Simulation summary

According to HSE06+D3, GaSbI (Pnna) has a calculated minimum direct energy gap of 1.68 eV, a ρ of 5.44 g cm⁻³ and an E_hull (compound itself excluded from the hull) of 81 meV atom⁻¹.
At the r²SCAN level, ilmenite SnTiO3 (0001) shows an IP of 5.11 eV.
According to Meep, on r2SCAN+rVV10 with the gap of HSE06, Zn4BiSb7O16 (P1) has a wire-grid polarizer extinction ratio at 193 nm of 40.7 dB and a 193 nm transmittance as a wire-grid polarizer of 29 %.
At the r²SCAN level, the (010) surface of Ta7Re4B4 (Immm) shows a work function φ of 4.35 eV.
According to HSE, WMn2ZnN4 (Pmn2_1) (temperature: 300) (remark: without scattering by spins) has a lattice thermal conductivity along the most conductive direction at 300 K from the Boltzmann transport equation with HSE06 of 28.97 W/(m·K), a Tr(κ_L)/3 of the isotope-pure crystal at 300 K from the phonon Boltzmann equation with HSE06 of 26.71 W/(m·K), a BTE-calculated a-axis lattice thermal conductivity κ_L at T = 300 K at the HSE06 level of 28.97 W/(m·K), a b-axis lattice thermal conductivity at 300 K (HSE06, phonon BTE) of 19.99 W/(m·K) and a κ_L,c (300 K, BTE, HSE06) of 28.69 W/(m·K).
At the r2SCAN+rVV10 level, MgLi2Se2 (R3m) shows an E_hull (compound itself excluded from the hull) of 29 meV atom⁻¹.
According to r²SCAN, RePtBe4 (F-43m) has a ρ of 11.55 g cm⁻³, an E_hull (compound itself excluded from the hull) of 306 meV atom⁻¹, a cohesive energy of the solid of 4.96 eV per atom and a density of states at the Fermi energy of 0.51 per eV per atom.
According to r2SCAN+rVV10, LiGaTe2 (P3m1) has a ρ of 4.79 g cm⁻³, an E_hull (compound itself excluded from the hull) of 129 meV atom⁻¹ and a cohesive energy of the solid of 3.00 eV per atom.
According to r2SCAN+rVV10, SnBi2Te4 (R-3m) has an E_form of -0.28 eV per atom. Experimentally, SnBi2Te4 (R-3m) has a formation enthalpy of -170.5 kJ/mol (298 K, EMF).
At the r²SCAN level, UTl6O12 (R-3) shows an E_form of -1.29 eV per atom.
According to r²SCAN, Hg2SbAs2P (P21) has a ρ of 6.88 g cm⁻³, an E_hull (compound itself excluded from the hull) of 58 meV atom⁻¹ and a cohesive energy of the solid of 2.04 eV per atom.
At the rev-vdW-DF2 level, BaAlSi (P4/nmm) (no spin) shows an E_form of -0.36 eV per atom.
At the r²SCAN level, cubic Laves phase Rh2La shows a bulk elastic modulus of 146 GPa.
According to r2SCAN+rVV10, Li4Te (R-3m) has a magnetic moment per atom of 0.00 μB/atom.
At the GGA-PBEsol level, InTa3Se2 (P4/mmm) shows an E_form of -0.40 eV per atom.
At the r2SCAN+rVV10 level, CdCs2GeSe4 (1 1 -1) (C2/c) shows a surface energy per unit area of 0.30 J/m².